First-principles data

## SrP3 (C2/m)
r2SCAN meta-GGA results
magnetization M: 0.0 μ_B/atom

## La3SbN2 (P21/m)
r2SCAN+rVV10 results
magnetization M: 0.0 μ_B/atom

## GaTi2 (P63/mmc)
r2SCAN meta-GGA results
magnetization M: 0.2 μ_B/atom

## Sn4Cu4Tb3 (Immm)
r2SCAN+rVV10 results
remark: 4f moments left out
magnetization M: 0.0 μ_B/atom

## Rh2NaO4 (Pnma)
r2SCAN meta-GGA results
remark: the magnetic order is undecided
magnetization M: 0.1 μ_B/atom

## AlCuGeS4 (I-4)
r2SCAN meta-GGA results
magnetization M: 0.0 μ_B/atom

## Ni2Co13 (P-1)
r2SCAN meta-GGA results
magnetization M: 1.8 μ_B/atom

## ErRb3F6 (Fm-3m)
r2SCAN+rVV10 results
remark: 4f moments left out
magnetization M: 0.0 μ_B/atom

## ErMnO3 (Pnma)
r2SCAN meta-GGA results
remark: 4f moments left out
magnetization M: 0.0 μ_B/atom

## Ni7Zr2 (C2/m)
r2SCAN meta-GGA results
magnetization M: 0.0 μ_B/atom

## HgAg2GeSe2S2 (C2)
r2SCAN meta-GGA results
magnetization M: 0.0 μ_B/atom

## BiNi2Sc5 (I4/mcm)
r2SCAN meta-GGA results
remark: the magnetic order is undecided
magnetization M: 0.1 μ_B/atom

## AgGeF6 (P-1)
r2SCAN+rVV10 results
magnetization M: 0.0 μ_B/atom

## NaGeSbTe3 (P3m1)
r2SCAN+rVV10 results
magnetization M: 0.0 μ_B/atom

## Cu2Y2O5 (Pnma)
r2SCAN+U results
magnetization M: 0.0 μ_B/atom

## Ni4Cr (I4/m)
revTPSS results
magnetization M: 0.0 μ_B/atom

## KLi2FeO3 (Cmcm)
r2SCAN meta-GGA results
magnetization M: 0.0 μ_B/atom

## V9Te8 (P1)
r2SCAN+rVV10 results
magnetization M: 0.0 μ_B/atom

## Mn3TeO6 (manganese orthotellurate) (R-3)
r2SCAN+U results
magnetization M: 0.0 μ_B/atom

## Mo5Cu4O17 (P-1)
r2SCAN+U results
magnetization M: 0.0 μ_B/atom

## CdCu2SiSeS3 (Cm)
r2SCAN meta-GGA results
magnetization M: 0.0 μ_B/atom

## Al3V12C8 (P63/mcm)
r2SCAN meta-GGA results
magnetization M: 0.0 μ_B/atom

## CrCeN2 (Pnma)
r2SCAN meta-GGA results
magnetization M: 0.0 μ_B/atom

## Sc4TlS3 (P63/mmc)
r2SCAN meta-GGA results
magnetization M: 0.0 μ_B/atom